Calculated properties

monoclinic HfO2, O-site S paired with a vacant O site, O sites with 3 Hf ligands, mean bond length 2.08 Å, and 3 Hf ligands, mean bond length 2.08 Å, net spin moment 0 μB when the charge is +2 and 1 μB when it is +1, metastable geometry at charge +1 | HISS (remark: it has rearranged away from the named sites; from an extrapolated curve; such barriers missed their lab check, and real ones can be far lower) | classical barrier for electron capture at charge state +2 (configuration-coordinate diagram): 0.09 eV
cubic Y2O3, Y-site Sc, 6-coordinate Y site, mean Y–O bond length 2.28 Å, spin-only moments 0 μB (charge 0) and 1 μB (charge -1) | HISS (remark: from an extrapolated curve; such barriers missed their lab check, and real ones can be far lower) | classical barrier for electron capture at charge state 0 (configuration-coordinate diagram): 0.22 eV | Marcus activation energy for electron capture by the defect in charge state 0: 0.22 eV
wurtzite AlN (P63mc), Al-site Ga paired with a vacant N site, total magnetization (μB): 1 for q = +2, 0 for q = +1 | DFT-r2SCAN (remark: such barriers missed their lab check, and real ones can be far lower) | height of the crossing point above the initial-state minimum in the configuration coordinate diagram, hole capture at q = +1: 0.13 eV | Marcus-theory energy barrier to hole capture, initial charge +1: 0.13 eV
4H-SiC, Si-site Ge paired with a vacant C site, Si_h–C_k site pair, total magnetization 0 μ_B (q = +2) and 1 μ_B (q = +1) | DFT-HSE06 (remark: the carrier changes its orbital on the way; from an extrapolated curve; such barriers missed their lab check, and real ones can be far lower) | classical barrier for electron capture at charge state +2 (configuration-coordinate diagram): 0.46 eV
low quartz (SiO2), Si-site Ge paired with the Na interstitial, spin magnetic moments of 0 and 1 μB in charge states +1 and 0, respectively, metastable in charge state +1 | DFT-HSE06 (remark: one charge is never the lowest (negative U); one vibration describes it poorly; from an extrapolated curve; such barriers missed their lab check, and real ones can be far lower) | classical barrier for electron capture at charge state +1 (configuration-coordinate diagram): 0.03 eV | Marcus activation energy for electron capture by the defect in charge state +1: 0.03 eV | Marcus-theory energy barrier to hole capture, initial charge 0: 0.88 eV
c-BAs, H interstitial, total magnetization (μB): 0 for q = +1, 1 for q = 0 | DFT-r2SCAN (remark: from an extrapolated curve; such barriers missed their lab check, and real ones can be far lower) | classical barrier for electron capture at charge state +1 (configuration-coordinate diagram): 0.62 eV
diamond-cubic Ge (Fd-3m), Bi substitutional paired with a C substitutional, total magnetization (μB): 0 for q = +1, 1 for q = 0 | DFT-r2SCAN (remark: from an extrapolated curve; such barriers missed their lab check, and real ones can be far lower) | classical barrier for electron capture at charge state +1 (configuration-coordinate diagram): 0.02 eV | Marcus activation energy for electron capture by the defect in charge state +1: 0.00 eV | Marcus-theory energy barrier to hole capture, initial charge 0: 0.00 eV
anatase TiO2 (I41/amd), vacant Ti site, spin magnetic moments of 1 and 0 μB in charge states -1 and -2, respectively, metastable in charge state -1 | DFT-HSE06 (remark: one charge is never the lowest (negative U); the carrier changes its orbital on the way; the host also self-traps holes; from an extrapolated curve; such barriers missed their lab check, and real ones can be far lower) | height of the crossing point above the initial-state minimum in the configuration coordinate diagram, hole capture at q = -2: 0.00 eV